With r2SCAN on HSE06 geometries, we obtain for the H_i–F_i center in monoclinic hafnium dioxide (charge -1, spin 1/2, about C1 symmetry, nucleus: Hf with 7 O at 2.05 to 2.22 Å, 3.39 Å from the atom with the most spin) (remark: hardly checked against measurements for such a metal; this charge is never the stable one; the orbital term is left out, and may be large; the isotropic part lacks core polarization) an isotropic ¹⁷⁷Hf hyperfine coupling a of 13.3 MHz and an axial ¹⁷⁷Hf hyperfine coupling b (A∥ = a + 2b) of -0.79 MHz.

With r2SCAN+rVV10, we obtain for a surface Ru atom (bonded to 6 Al and 4 Ru, and to Cl of the adsorbate; 0.1 Å above the adsorbate-free surface's top heavy atom; one of 2 alike) beside adsorbed atomic Cl on pristine RuAl(110) (θ = 1.00 nm⁻²) a shortest bond length Ru-Al of 2.54 Å, a longest bond length Ru-Al of 2.68 Å, a shortest bond length Ru-Ru of 2.96 Å, a longest bond length Ru-Ru of 3.03 Å and a bond length Ru-Cl (to the adsorbate) of 2.48 Å.

With scalar-relativistic PBE0, we obtain for a neutral C atom interacting with a neutral Se atom in vacuum (lowest-energy state found, with respect to the isolated atoms) (remark: not checked against measurements) an interaction energy (0.125 Å apart) of 9686.8 eV, an interaction energy (0.15 Å apart) of 6978.4 eV, an interaction energy (0.2 Å apart) of 3981.0 eV, an interaction energy (0.25 Å apart) of 2518.6 eV, an interaction energy (0.3 Å apart) of 1719.6 eV and an interaction energy (0.35 Å apart) of 1202.5 eV.

With DFT-HSE06, we obtain for an adatom of B on free-standing monolayer 2H-WSe2 (remark: the same atoms are lower as another defect; such values missed their lab check) a transition level above valence band (+1/0) of 1.00 eV, a transition level below conduction band (+1/0) of 1.08 eV and a transition level relative to the vacuum level (+1/0) of -4.47 eV.

Calculations on an O atom (neighbours In at 2.04 Å (which has 5 O), In at 2.08 Å (6 O), In at 2.09 Å (5 O)) in amorphous indium gallium zinc oxide with an atomic ratio of In:Ga:Zn = 10:1:1 (melt-quench model no. 4, without defects) with LAK ΔSCF on r2SCAN geometries (remark: not checked against measurements; a learned potential made the glass) yield a core-level O 1s binding-energy shift (relative to its element's mean in the defect-free film) of -0.27 eV.

With ωB97X-D3(BJ), we obtain for gaseous Mo(NtBu)Cl2⁺ (doublet, cation of: (tert-butylimido)dichloromolybdenum) a Hirshfeld charge on the Mo atom of 0.87 e, a Hirshfeld charge on the tert-butylimido ligand of 0.22 e, a Hirshfeld charge on each Cl atom of -0.04 e, a Hirshfeld spin population on the Mo atom of 0.98, a Hirshfeld spin population on the tert-butylimido ligand of -0.07 and a Hirshfeld spin population on each Cl atom of 0.05.

With DFT-r2SCAN, we obtain for an O atom (bonded to 3 In and 1 Ga; 3.66 Å from the defect) at interstitial H (charge +1; as a hydroxyl; nearest metals In at 2.6 Å, In at 2.6 Å, In at 2.7 Å, Ga at 2.8 Å and Ga at 2.8 Å) in low-density a-InGaZnO4 (ρ = 5.53 g/cm³) (remark: such values missed their lab check; a learned potential made the glass; includes a lasting rearrangement of the glass) a quadrupole coupling C_Q of ¹⁷O of -1.66 MHz and a field-gradient asymmetry η of 0.49.

With DFT-r2SCAN, we obtain for the point defect V_Si in α-quartz silicon(IV) oxide (P3_221) (charge 0, atom: Si with 4 O at 1.61 to 1.68 Å, 1.4 Å from the defect) a Bader charge of Si (ground state) of 3.22 e and a change in the Bader charge of Si (from the perfect crystal) of -0.01 e.